Computed values

Within rVV10, S1 Sb2 Te2 (C2/m) is found to have a volume of 31.0 Å³ per atom.
Within r²SCAN+D3(BJ)-ATM, B1 K1 O2 (I-42d) is found to have a calculated band gap of 7.41 eV.
Within HSE06, Ca1 Mg1 P2 Sr1 (Cmc21) is found to have a calculated band gap of 1.85 eV.
Within PET-MAD-S 1.6 (machine-learned potential), Bi1 Ir1 Te1 (Pca21) is found to have a lowest optical phonon at the zone centre (negative if imaginary) of 73.98 cm⁻¹, a mean lattice thermal conductivity at 300 K of 12.72 W/(m K) and a mean lattice thermal conductivity at 300 K with a single isotope of each element of 12.85 W/(m K).